Computed values

r²SCAN+rVV10 gives the band of the Si-O stretch of O bonded to Mo and Si (mixed with the Mo-O stretch of O bonded to Mo and Si; one mode per cell) at the reacting site after the step O-MoOCl3* + H2S → O-MoOCl2(SH)* + HCl (earlier: MoOCl4 binds at O-H and loses Cl as HCl) on α-cristobalite SiO2(101) with 4.9 single silanols per nm² (1.6 nm² cell) (remark: not checked against measurements; the product may have lower forms) an IR intensity per cell from the dynamic dipole normal to the surface of 450 km/mol. rev-vdW-DF2 gives the band of the bend of CH bonded to two C and Hf (mixed with the C-C stretch of CH bonded to two C and Hf; the 3rd highest in wavenumber of 6 such; 6 modes per cell) at the reacting site after the step Si-H* + Hf(MeCp)2Me(OMe) → Si-Hf(MeCp)2(OMe)* + CH4 on H-terminated Si(100)-(2×1) (one H per dimer atom) (simulation cell of 1.2 nm²) (remark: not checked against measurements; the product may have lower forms) an IR intensity per cell from the dynamic dipole normal to the surface of 5.0 km/mol.